DFT results

rev-vdW-DF2 predicts that CH3 on Ir(111) in the presence of preadsorbed acac (3.1 ligands/nm²) (1.61 nm² cell, acac: acetylacetonate) (remark: the layer rearranges into a higher form than its reference, and a lower one may exist; the layer has a lower arrangement that the search missed; the search may have missed a lower arrangement of the layer) has a minimum adsorbate–surface C–Ir distance of 2.12 Å and a carbon–hydrogen bond length in the adsorbate of 1.10 Å.